Calculated properties

1. CaP4 (calcium phosphide) (P21/c), neutral P vacancy defect (4-fold site), 30-atom cell: LMBJ net magnetic moment of the simulation cell (spin only) 1 Bohr magnetons, maximum atom-resolved spin moment 0.292 Bohr magnetons
2. Fr2N2Br (C2/m): DFT-PBEsol mean atomic volume 35 A^3/atom